Simulation summary

Within LDA (VWN), UNi2B2C in I4/mmm, No. 139 is found to have a magnetic moment per atom of 0.0 μB per atom.
SrLiP in P63/mmc, No. 194 was studied in optPBE-vdW, where its C33 equals 73.28 GPa, its C44 equals 38.39 GPa, its Hill-averaged Poisson ratio equals 0.176, its longitudinal wave velocity of the polycrystalline aggregate equals 5.565 km/s, its polycrystalline transverse sound velocity equals 3.488 km/s and its Debye temperature ΘD from the average sound velocity equals 405.9 K.
Mg4Cd2STe5 in P3m1 was studied in PET-MAD-S 1.6 (machine-learned potential), where its C44 equals 20.66 GPa, its Hill-averaged Poisson ratio equals 0.301, its longitudinal wave velocity of the polycrystalline aggregate equals 3.888 km/s, its polycrystalline transverse sound velocity equals 2.074 km/s and its Debye temperature ΘD from the average sound velocity equals 234.3 K.
In experiments on Pd0.5Co0.5 (alloy), the band gap is 0 eV (metallic, no gap). CoPd in P4/nmm, No. 129 was studied in PBEsol+SOC, where its calculated band gap equals 0.0 eV.